First-principles data

Sc₂InGaN₄ (I4/mmm), -1.5% (001) biaxial strain by MACE-MPA-0 (machine-learned potential) → E(ε) − E(0) 5.816 meV/atom, mean in-plane stress (negative in compression) -5.596 GPa
NaLi₂H₃ (P3̄m1), -1% axial strain in the [112̄0] direction by GGA-PBEsol → E(ε) − E(0) 0.219 meV/atom, σ (uniaxial, tension positive) -0.708 GPa
Mg3ZnO4 (P4/mmm), -1.2% uniaxial strain along [001] by vdW-DF-cx → E(ε) − E(0) 1.035 meV/atom, σ (uniaxial, tension positive) -2.929 GPa
ScGaAl₂O₆ (R3), +2.4% (101̄0) biaxial strain by CHGNet 0.3.0 (machine-learned potential) → E(ε) − E(0) 9.641 meV/atom, mean in-plane stress (negative in compression) 6.310 GPa
In₂GaAlSb₄ (Pmm2), +3% axial strain in the [010] direction by r²SCAN → E(ε) − E(0) 6.081 meV/atom, σ (uniaxial, tension positive) 1.994 GPa
GeBi₂Te₄, two-dimensional crystal, biaxial strain ε∥ = +1.5% by GGA-PBE → E(ε) − E(0) 2.920 meV/atom, mean in-plane 2D stress (positive = tensile) 1.383 N/m
Au2Ag7Sn3 (Amm2), +2.4% shear strain between [010] and [100] by GGA-PBEsol → E(ε) − E(0) 0.007 meV/atom, shear stress -0.086 GPa
Co₂CuAl₂ (R3̄m), -2.4% (0001) biaxial strain by GGA-PBE (remark: doubtful) → E(ε) − E(0) 14.69 meV/atom, mean in-plane stress (negative in compression) -7.141 GPa
Pb₂ZrTiO₆ (Pmm2), -0.5% (100) biaxial strain by DFT-LDA → E(ε) − E(0) 0.497 meV/atom, mean in-plane stress (negative in compression) -1.155 GPa
double perovskite Ba₂MgWO₆ (Fm3̄m), -1.5% axial strain in the [001] direction by GGA-PBE → E(ε) − E(0) 1.565 meV/atom, σ (uniaxial, tension positive) -2.344 GPa
3R-MoSe₂, -2% (0001) biaxial strain by GFN1-xTB (tight binding) (remark: doubtful: it relaxed to a cell whose proportions differ from the given one's by over 8%) → E(ε) − E(0) 8.025 meV/atom, mean in-plane stress (negative in compression) -3.300 GPa
wurtzite CdO, +2% equibiaxial strain in (112̄0), other strain components zero by GGA-PBEsol → E(ε) − E(0) 7.933 meV/atom, mean in-plane stress (negative in compression) 3.944 GPa